When AuAsSe4 (space group #15) is calculated with r2SCAN meta-GGA, the computed band gap is 0.72 eV.